DFT results

Fe$_{4}$CdB$_{4}$Pb (Cmmm, orthorhombic) by DFT-PBE → density of states within about 0.2 eV of the Fermi level 0.568 states/eV per atom, spin polarisation near the Fermi level 0.69 %, largest spin moment on one atom 1.164 μB
Ti$_{2}$Pb$_{3}$C$_{3}$Sn$_{2}$ (P3m1, trigonal) by DFT-PBEsol → density of states within about 0.2 eV of the Fermi level 0.753 states/eV per atom, spin polarisation near the Fermi level 23.49 %, largest spin moment on one atom 1.190 μB